| Compound | System | Functional | Remark | Result |
|---|---|---|---|---|
| clean Ru(0001) | ordered monolayer of the phosphonic acid C2H7O3P (R-PO(OH)2 → RPO3H* + ½ H2, R = ethyl), 3.17 × 10¹⁴ molecules/cm², 1 per cell | rev-vdW-DF2 | - | mean number of bonds to the surface 3 per molecule; mean bond length from the molecule's O to the surface's Ru 2.25 Å |
| clean Cu(111) | ordered monolayer of C6H6O (R-OH → RO* + ½ H2, R = phenyl), 4.55 × 10¹⁴ molecules/cm², 2 per cell | rev-vdW-DF2 | - | mean number of bonds to the surface 3 per molecule; mean bond length from the molecule's O to the surface's Cu 2.06 Å |
| bare monoclinic HfO2(001) | ordered monolayer of the carboxylic acid C3H6O2 (R-COOH → RCOO* + H*, R = ethyl, H* on a surface anion), 3.79 molecules per nm², 1 per cell | rev-vdW-DF2 | includes a rearrangement of the surface | mean number of bonds to the surface 3 per molecule; mean bond length from the molecule's O to the surface's Hf 2.34 Å |